Computed values

a-InZnO (In:Zn = 5:1), In atom (bonded to 6 O; 3.58 Å from the defect) at an O vacancy (charge +2; the missing O was bonded to 4 In; nearest metals In at 1.8 Å, In at 2.4 Å, In at 2.9 Å, In at 3.0 Å and Zn at 3.2 Å) by r2SCAN meta-GGA (remark: such values missed their lab check, which had only other elements; a learned potential made the glass) → ¹¹⁵In quadrupolar coupling constant C_Q -206 MHz, η_Q 0.84
a-InGaO (In:Ga = 1:5), In atom (bonded to 5 O and 1 H; to 6 O without the defect; 1.86 Å from the defect) at an O vacancy holding one H (charge -1; as H on metal; the missing O was bonded to 1 In and 2 Ga; nearest metals Ga at 1.3 Å, Ga at 1.8 Å, In at 2.4 Å, Ga at 3.1 Å and Ga at 3.6 Å) by HSE06 on r2SCAN geometries (remark: such values missed their lab check, which had only other elements; a learned potential made the glass; the structure isn't a minimum in HSE06; it may ionize in a larger cell; metals trap two of the electrons, and in HSE06 such forms are almost never as stable as charge +1; the sign means little, as η is near 1) → ¹¹⁵In quadrupolar coupling constant C_Q -219 MHz
a-InGaO (In:Ga = 1:1), In atom (bonded to 6 O at 2.07 to 2.36 Å), non-defective cell, melt-quench realization 8 by r2SCAN with semicore states (remark: such values missed their lab check, which had only other elements; a learned potential made the glass) → ¹¹⁵In quadrupolar coupling constant C_Q 188 MHz
amorphous In-Ga-Zn oxide (In:Ga:Zn = 3:2:1), In atom (bonded to 5 O and 1 H; to 6 O without the defect; 2.36 Å from the defect) at an O vacancy holding one H (charge +1; as H on metal; the missing O was bonded to 3 In; nearest metals In at 2.0 Å, In at 2.5 Å, In at 3.2 Å, In at 3.3 Å and Ga at 3.5 Å) by LAK on r2SCAN geometries (remark: such values missed their lab check, which had only other elements; a learned potential made the glass) → ¹¹⁵In quadrupolar coupling constant C_Q 222 MHz
amorphous In2O3, In atom (bonded to 5 O; 2.97 Å from the defect) at interstitial H (charge -1; as a hydroxyl; nearest metals In at 2.4 Å, In at 2.5 Å, In at 2.7 Å, In at 2.9 Å and In at 2.9 Å) by HSE06 on r2SCAN geometries (remark: such values missed their lab check, which had only other elements; a learned potential made the glass; it may ionize in a larger cell; metals trap two of the electrons, and in HSE06 such forms are almost never as stable as charge +1; includes a lasting rearrangement of the glass) → ¹¹⁵In quadrupolar coupling constant C_Q 229 MHz
amorphous oxide with a metal composition of In:Ga:Zn = 2:1:1, In atom (bonded to 6 O; 3.50 Å from the defect) at an O vacancy with one H 2.6 Å away (charge -1; as H on metal; the missing O was bonded to 2 In and 2 Zn; the metals nearest to the vacant site are Zn at 1.6 Å, In at 1.9 Å, In at 2.1 Å, Zn at 2.5 Å and Zn at 3.5 Å) by r2SCAN meta-GGA (remark: such values missed their lab check, which had only other elements; a learned potential made the glass; metals trap two of the electrons, and in HSE06 such forms are almost never as stable as charge +1) → ¹¹⁵In quadrupolar coupling constant C_Q 170 MHz, η_Q 0.55
amorphous oxide with a metal composition of In:Ga:Zn = 4:1:1, In atom (bonded to 5 O; to 6 O without the defect; 2.64 Å from the defect) at interstitial H (charge -1; as H on metal; nearest metals In at 1.8 Å, Zn at 2.0 Å, In at 2.6 Å, Ga at 3.0 Å and Ga at 3.2 Å) by HSE06 on r2SCAN geometries (remark: such values missed their lab check, which had only other elements; a learned potential made the glass; usually not the lowest form at this charge) → ¹¹⁵In quadrupolar coupling constant C_Q 349 MHz
amorphous InGaZnO4 (cooled at 3 K/ps), In atom (bonded to 5 O; 2.62 Å from the defect) (the higher in coupling of 2 such) at interstitial H (charge +1; as a hydroxyl; nearest metals In at 2.6 Å, In at 2.6 Å, In at 2.6 Å, Zn at 2.7 Å and Zn at 3.0 Å) by LAK on r2SCAN geometries (remark: such values missed their lab check, which had only other elements; a learned potential made the glass) → ¹¹⁵In quadrupolar coupling constant C_Q -207 MHz
amorphous oxide with a metal composition of In:Ga:Zn = 3:1:1, In atom (bonded to 5 O; to 6 O without the defect; 2.24 Å from the defect) at an O vacancy with one H 2.9 Å away (charge -1; as H on metal; the missing O was bonded to 2 In, 1 Ga and 1 Zn; the metals nearest to the vacant site are Ga at 1.4 Å, In at 2.0 Å, In at 2.2 Å, Zn at 2.4 Å and Ga at 3.2 Å) by LAK on r2SCAN geometries (remark: such values missed their lab check, which had only other elements; a learned potential made the glass; the structure isn't a minimum in HSE06; it may ionize in a larger cell; metals trap two of the electrons, and in HSE06 such forms are almost never as stable as charge +1) → ¹¹⁵In quadrupolar coupling constant C_Q -229 MHz
amorphous oxide with a metal composition of In:Ga:Zn = 1:2:1, In atom (bonded to 5 O; 3.56 Å from the defect) at interstitial H (charge -1; as H on metal; nearest metals Zn at 1.6 Å, Ga at 1.9 Å, Ga at 3.0 Å, Ga at 3.1 Å and Ga at 3.2 Å) by LAK on r2SCAN geometries (remark: such values missed their lab check, which had only other elements; a learned potential made the glass; usually not the lowest form at this charge) → ¹¹⁵In quadrupolar coupling constant C_Q 183 MHz
a-InGaO (In:Ga = 2:1), In atom (bonded to 5 O; 3.82 Å from the defect) at interstitial H (charge +1; as a hydroxyl; nearest metals Ga at 2.4 Å, In at 2.6 Å, Ga at 2.9 Å, In at 2.9 Å and In at 3.1 Å) by LAK on r2SCAN geometries (remark: such values missed their lab check, which had only other elements; a learned potential made the glass) → ¹¹⁵In quadrupolar coupling constant C_Q 166 MHz
a-InZnO (In:Zn = 1:5), In atom (bonded to 5 O at 2.10 to 2.21 Å), non-defective cell, melt-quench realization 4 by r2SCAN with semicore states (remark: such values missed their lab check, which had only other elements; a learned potential made the glass) → ¹¹⁵In quadrupolar coupling constant C_Q 298 MHz
amorphous In-Ga-Zn oxide (In:Ga:Zn = 5:1:6), In atom (bonded to 5 O; to 6 O without the defect; 3.47 Å from the defect) at interstitial H (charge +1; as a hydroxyl; nearest metals Ga at 2.4 Å, In at 2.6 Å, Zn at 2.9 Å, In at 3.1 Å and In at 3.2 Å) by r2SCAN meta-GGA (remark: such values missed their lab check, which had only other elements; a learned potential made the glass) → ¹¹⁵In quadrupolar coupling constant C_Q 186 MHz, η_Q 0.47
a-InGaO (In:Ga = 1:2), In atom (bonded to 6 O; 3.82 Å from the defect) at an O vacancy (charge 0; the missing O was bonded to 1 In and 2 Ga; nearest metals In at 1.7 Å, Ga at 1.8 Å, Ga at 2.8 Å, Ga at 3.1 Å and In at 3.3 Å) by LAK on r2SCAN geometries (remark: such values missed their lab check, which had only other elements; a learned potential made the glass; includes a lasting rearrangement of the glass) → ¹¹⁵In quadrupolar coupling constant C_Q -300 MHz
a-InZnO (In:Zn = 1:1), In atom (bonded to 6 O; 2.30 Å from the defect) at an O vacancy with one H 4.2 Å away (charge +1; as H on metal; the missing O was bonded to 3 In and 1 Zn; the metals nearest to the vacant site are In at 2.0 Å, In at 2.3 Å, In at 2.5 Å, Zn at 2.6 Å and Zn at 2.6 Å) by r2SCAN meta-GGA (remark: such values missed their lab check, which had only other elements; a learned potential made the glass; the sign means little, as η is near 1) → ¹¹⁵In quadrupolar coupling constant C_Q 152 MHz, η_Q 0.97
a-InGaO (In:Ga = 3:1), In atom (bonded to 5 O; 3.28 Å from the defect) at an O vacancy holding one H (charge +1; as H on metal; the missing O was bonded to 4 In; nearest metals In at 2.0 Å, In at 2.2 Å, In at 2.4 Å, In at 2.6 Å and In at 3.3 Å) by HSE06 on r2SCAN geometries (remark: such values missed their lab check, which had only other elements; a learned potential made the glass) → ¹¹⁵In quadrupolar coupling constant C_Q -308 MHz
amorphous oxide with a metal composition of In:Ga:Zn = 5:1:3, In atom (bonded to 6 O; to 5 O without the defect; 2.56 Å from the defect) at interstitial H (charge -1; as a hydroxyl; nearest metals Zn at 2.6 Å, Zn at 2.6 Å, In at 2.6 Å, In at 2.6 Å and Ga at 2.7 Å) by r2SCAN meta-GGA (remark: such values missed their lab check, which had only other elements; a learned potential made the glass; metals trap two of the electrons, and in HSE06 such forms are almost never as stable as charge +1; includes a lasting rearrangement of the glass) → ¹¹⁵In quadrupolar coupling constant C_Q -104 MHz, η_Q 0.82
amorphous oxide with a metal composition of In:Ga:Zn = 3:1:2, In atom (bonded to 6 O; to 5 O without the defect; 2.70 Å from the defect) at interstitial H (charge -1; as a hydroxyl; nearest metals Ga at 2.6 Å, In at 2.7 Å, In at 2.7 Å, Zn at 2.8 Å and Zn at 2.8 Å) by LAK on r2SCAN geometries (remark: such values missed their lab check, which had only other elements; a learned potential made the glass; metals trap two of the electrons, and in HSE06 such forms are almost never as stable as charge +1; includes a lasting rearrangement of the glass) → ¹¹⁵In quadrupolar coupling constant C_Q -157 MHz
amorphous oxide with a metal composition of In:Ga:Zn = 2:3:1, In atom (bonded to 6 O; 3.89 Å from the defect) at an O vacancy holding one H (charge +1; as H on metal; the missing O was bonded to 2 Ga and 1 Zn; nearest metals Ga at 1.7 Å, Zn at 2.2 Å, Ga at 2.2 Å, Zn at 2.8 Å and Ga at 3.2 Å) by r2SCAN meta-GGA (remark: such values missed their lab check, which had only other elements; a learned potential made the glass; includes a lasting rearrangement of the glass) → ¹¹⁵In quadrupolar coupling constant C_Q 127 MHz, η_Q 0.75
a-InZnO (In:Zn = 2:1), In atom (with a share of the trapped electrons; neighbours O at 2.06, 2.13, 2.19 and 2.28 Å; nearest metal In at 2.78 Å; 1.75 Å from the defect) at an O vacancy holding one H (charge -1; as H on metal; the missing O was bonded to 3 In; nearest metals In at 1.7 Å, In at 1.9 Å, In at 2.2 Å, In at 3.3 Å and In at 3.7 Å) by LAK on r2SCAN geometries (remark: such values missed their lab check, which had only other elements; a learned potential made the glass; it may ionize in a larger cell; metals trap two of the electrons, and in HSE06 such forms are almost never as stable as charge +1; the sign means little, as η is near 1) → ¹¹⁵In quadrupolar coupling constant C_Q -135 MHz, η_Q 0.94
amorphous oxide with a metal composition of In:Ga:Zn = 2:1:3, In atom (bonded to 5 O and 1 H; to 5 O without the defect; 2.20 Å from the defect) at an O vacancy with one H 3.6 Å away (charge -1; as H on metal; the missing O was bonded to 1 In, 2 Ga and 1 Zn; the metals nearest to the vacant site are Ga at 1.3 Å, In at 1.7 Å, Zn at 2.7 Å, Ga at 3.1 Å and Zn at 3.3 Å) by HSE06 on r2SCAN geometries (remark: such values missed their lab check, which had only other elements; a learned potential made the glass; metals trap two of the electrons, and in HSE06 such forms are almost never as stable as charge +1) → ¹¹⁵In quadrupolar coupling constant C_Q 175 MHz
amorphous oxide with a metal composition of In:Ga:Zn = 2:1:2, In atom (bonded to 6 O at 2.13 to 2.28 Å), non-defective cell, melt-quench realization 6 by LAK on r2SCAN geometries (remark: such values missed their lab check, which had only other elements; a learned potential made the glass) → ¹¹⁵In quadrupolar coupling constant C_Q -99 MHz
a-InZnO (In:Zn = 1:2), In atom (bonded to 5 O at 2.09 to 2.22 Å) (the higher in coupling of 2 such), non-defective cell, melt-quench realization 7 by r2SCAN with semicore states (remark: such values missed their lab check, which had only other elements; a learned potential made the glass) → ¹¹⁵In quadrupolar coupling constant C_Q 235 MHz
amorphous oxide with a metal composition of In:Ga:Zn = 1:1:4, In atom (neighbours O at 2.11, 2.12, 2.14, 2.18 and 2.24 Å; nearest metal Zn at 3.13 Å; 2.67 Å from the defect) at interstitial H (charge +1; as a hydroxyl; nearest metals Zn at 2.4 Å, Zn at 2.4 Å, Zn at 2.4 Å, Zn at 2.6 Å and In at 2.7 Å) by r2SCAN meta-GGA (remark: such values missed their lab check, which had only other elements; a learned potential made the glass; includes a lasting rearrangement of the glass) → ¹¹⁵In quadrupolar coupling constant C_Q 276 MHz, η_Q 0.30